Compound  Space group  Case  Theory  Remark  Result
Hf2Zr2SnS10  P-1  neutral S vacancy (next to 2 Hf and 1 Zr), 30-atom cell, from the pure elements  LDA  doubtful: it includes the strain energy of another functional's geometry  formation energy 2.85 eV
ordered AlP0.4Sb0.6  Imm2  neutral Sb-site vacancy (site 2 of 2), 30-atom cell  GGA-PBEsol  doubtful: the moment doesn't fit the electron count, so bands are partly filled on this k-mesh  theoretical widest gap near the Fermi level 0.298 eV
In4Pb3GeTe4  Pm  -  LDA  doubtful: it includes the strain energy of another functional's geometry  energy of mixing from InGeTe and InPbTe in the R-3m structure 2.746 meV/atom
V2CrB6(10-10) surface  P6/mmm  4.4 Å film  GGA-PBEsol  -  mean distance to the nearest neighbour 1.871 Å; distance between the film's outermost nuclei 3.011 Å; shortest distance between two atoms 1.677 Å
ScCoAl5  P4/mmm  neutral Al on the Sc site, 28-atom cell, from the pure elements  HSE  doubtful: it includes the strain energy of another functional's geometry  formation energy 3.19 eV
MgAu2Ga  P63/mmc  In on the Ga site, 1 in 8  r2SCAN+D3(BJ)+SOC  -  density of states within about 0.4 eV of the Fermi level 0.208 states/eV per atom
Hf2V2C3N  Pmmm  neutral H interstitial defect, 32-atom cell, from the pure elements  HSE  doubtful: it includes the strain energy of another functional's geometry  formation energy 1.03 eV
GaAl5As3Sb3  Pmm2  -  LDA  -  theoretical widest gap near the Fermi level 0.712 eV; theoretical gap between filled and empty levels 0.712 eV
FeCo3Pd2  P3m1  -  LDA  -  net magnetic moment 1.37 μB per atom
HfZr2S2TeSe3  Cm  -  r2SCAN+D3(BJ)  -  energy of mixing from HfZr2S2Se4 and HfZr2S2Te4 in the Cm structure 3.882 meV/atom
Na2TlInS4  P2/m  Hg on the Tl site, 1 in 4  HSE  -  substitution energy 1.20 eV
SnSi3C  R3m  -  HSE  -  density of states within about 0.4 eV of the Fermi level 0.111 states/eV per atom